Compound; Symmetry; System; Functional; Remark; Result
Ge1 Hf1 O8 Si1 Zr1; I-4, #82; -; GGA-PBEsol; doubtful: it includes the strain energy of another functional's geometry; formation energy -2.9 eV per atom
Ga4 S1 Se3; Cm, #8; two-dimensional crystal, 2 monolayers; r2SCAN+D3(BJ); -; "mean distance to the nearest neighbour 2.406 Å; height between the outermost atoms 12.80 Å; mean spacing of the layers 8.008 Å"